First-principles data

| Compound | Space group | Case | Theory | Remark | Result |
|---|---|---|---|---|---|
| barium vanadium nickel arsenide BaVNiAs2 | I-4m2 | - | PBEsol | - | lowest zone-center optical phonon frequency (negative if imaginary) 84.91 cm-1 |
| Cs3AgF4 | Immm | (100) surface, 8.1 Å film | WC | - | ionisation energy 3.0 eV |
| ruthenium lead oxide RuPb3O6 | Cmc21 | neutral H_i, 40-atom supercell, referenced to the pure elements | HSE06 | doubtful: it includes the strain energy of another functional's geometry | formation energy -0.6 eV |
| KAu2PSe4 | I222 | - | r2SCAN+D3(BJ)-ATM | - | computed max. energy gap near E_F 1.069 eV; computed E_gap (HOMO-LUMO) 1.069 eV |
| Nb6FeSn2 | P31m | neutral Sn-on-Nb antisite (14-fold site), 27-atom cell, from the pure elements | MACE-MPA-0 (machine-learned potential) | - | formation energy 0.3 eV |
| Mo2Se3Te | Pm | nanosheet, number of layers: 1 | HSEsol | doubtful: this k-mesh is coarse for a metal | electron affinity (EA) 5.3 eV |
| LiGaS2 (lithium thiogallate) | I-42d | - | r²SCAN | - | C33 68.36 GPa; C44 36.92 GPa; largest normal-mode wavenumber at the simulation cell's Brillouin-zone center 381.7 cm-1; Voigt-Reuss-Hill Poisson ratio ν_VRH 0.292; longitudinal acoustic velocity (polycrystalline average) 5.259 km/s; aggregate shear-wave velocity V_S 2.852 km/s |
| thulium cobalt germanide TmCo2Ge2 | I4/mmm | (100) surface plane, t_film = 3.9 Å | PBEsol | - | work function Φ 4.2 eV |
| InAlSe2 | P-1 | (100) surface, 14.8 Å film | PBEsol | - | computed E_gap 1.0 eV |
| CoPt6In | Pmmm | Ru substituting for Co, 1 in 4 | PBEsol | - | mean density of states in a window of roughly ±0.4 eV centred on E_F 1.038 states/eV per atom; spin polarisation of the electronic states near the Fermi level -10.29 %; largest single-site spin moment (m_max) 2.126 μB |
| cadmium zinc selenide CdZn6Se7 | R3m | neutral O_i, supercell of 42 atoms | r²SCAN | - | computed max. energy gap near E_F 1.422 eV; computed E_gap (HOMO-LUMO) 1.422 eV |
| Mg6Y2Zr intermetallic | P6/mmm | (11-20) surface plane, t_film = 8.9 Å | LDA | - | computed E_gap 0.0 eV |
| chromium iron antimonide CrFeSb4 | P2/m | (110) surface plane, t_film = 5.5 Å | PBEsol | - | mean density of states in a window of roughly ±0.2 eV centred on E_F 0.496 states/eV per atom; spin polarisation of the electronic states near the Fermi level 1.62 %; largest single-site spin moment (m_max) 1.640 μB |
| hafnium zirconium titanium sulfide HfZrTi2S8 | C2/m | nanosheet, number of layers: 1 | r²SCAN | - | ionisation energy 6.4 eV |
| Ni2Al5 intermetallic | C2/c | (001) surface plane, t_film = 9.9 Å | r²SCAN | - | work function Φ 4.5 eV |
| tantalum tin platinum selenide TaSnPt2Se8 | Pm | nanosheet, number of layers: 1 | r2SCAN+D3(BJ) | - | work function Φ 5.1 eV |
| Co5Pd intermetallic | P4/mmm | - | MEAM (force field) | without LO-TO splitting | highest-frequency Γ mode without LO–TO splitting 296 cm-1 |
| TiVWCo9 intermetallic | R3m | - | r²SCAN | - | mean density of states in a window of roughly ±0.4 eV centred on E_F 0.881 states/eV per atom |
| Ti2Ta intermetallic | P21/m | Hf_Ti (site 1 of 8), 1 of 32 replaced | r2SCAN+SOC | - | mean density of states in a window of roughly ±0.4 eV centred on E_F 1.309 states/eV per atom |
| cesium manganese fluoride CsMnF4 | P4/n | Ni_Mn, 1 of 4 replaced | HSE06 | - | substitution energy E_sub 2.8 eV |
| CuInSn intermetallic | P42/mmc | (101) surface plane, t_film = 7.3 Å | HSE12 | - | work function Φ 4.2 eV |
| Sc4Rh2PdZn intermetallic | R-3m | Zr_Sc (next to 1 Pd, 4 Rh and 3 Zn), 1 of 16 replaced | r2SCAN+SOC | - | mean density of states in a window of roughly ±0.4 eV centred on E_F 0.573 states/eV per atom |
| NbCoAl intermetallic | I4mm | Hf_Nb, 1 of 9 replaced | r²SCAN | - | mean density of states in a window of roughly ±0.4 eV centred on E_F 0.632 states/eV per atom; spin polarisation of the electronic states near the Fermi level -14.77 %; total spin magnetic moment of the cell 11.56 μB; largest single-site spin moment (m_max) 1.293 μB |
| indium aluminum nitride In5Al3N8 | Pm | neutral V_In (site 2 of 4), supercell of 32 atoms | HSE06 | - | computed max. energy gap near E_F 1.158 eV; computed E_gap (HOMO-LUMO) 1.158 eV; total spin magnetic moment of the cell 3 μB; largest single-site spin moment (m_max) 0.660 μB |
| LaRuIn intermetallic | P-62m | (10-10) surface plane, t_film = 6.4 Å | HSE06 | - | work function Φ 2.8 eV |
| hafnium zirconium carbide Hf4Zr2C5 | R-3m | Sc_Hf (site 1 of 2), 1 of 12 replaced | HSE06 | - | mean density of states in a window of roughly ±0.4 eV centred on E_F 0.255 states/eV per atom |
| TaW2Mo4 | Cm | (010) surface, 7.9 Å film | HSE12s | doubtful: it includes the strain energy of another functional's geometry | surface formation energy 4.0 J/m^2 |
| Mg2NiAg intermetallic | Fm-3m | - | EAM (force field) | - | V/N 18 Å3/atom |
| potassium silver gold bromide K4AgAuBr10 | P4mm | - | LAK | doubtful: it includes the strain energy of another functional's geometry | ΔH_f -1.2 eV per atom |
| hafnium molybdenum nitride HfMo2N3 | P6322 | - | r²SCAN | - | mean density of states in a window of roughly ±0.4 eV centred on E_F 0.404 states/eV per atom |
| CoCuInBi intermetallic | Pmc21 | (110) surface plane, t_film = 6.4 Å | PBEsol+SOC | - | work function Φ 4.0 eV |
| cesium thallium ruthenium fluoride Cs2TlRuF6 | Fm-3m | (110) surface plane, t_film = 6.5 Å | PBEsol | - | electron affinity (EA) 3.4 eV |